Computed values

According to r²SCAN, Rh₂SbTe₃ [Pm, monoclinic] has an interband ε_2 at 0.5 eV of 17, an interband ε_2 at 0.75 eV of 9.4, an interband ε_2 at 1 eV of 8.7, an interband ε_2 at 1.25 eV of 11, an interband ε_2 at 1.5 eV of 13 and an interband ε_2 at 2 eV of 17.

At the r²SCAN level, ordered Y₂ZnGa₀.₅Al₀.₅ [R3̄m, rhombohedral] shows an interband ε_2 at 3 eV of 17 and an interband ε_2 at 5 eV of 5.1.

At the r²SCAN level, GaCo₅Ti₄ [P4/mmm, tetragonal] shows an interband ε_2 at 3 eV of 26 and an interband ε_2 at 5 eV of 10.

According to r²SCAN, InPd₆As [P4/mmm, tetragonal] has an interband ε_2 at 0.5 eV of 46, an interband ε_2 at 0.75 eV of 47, an interband ε_2 at 1 eV of 62, an interband ε_2 at 1.25 eV of 44, an interband ε_2 at 1.5 eV of 41 and an interband ε_2 at 2 eV of 35.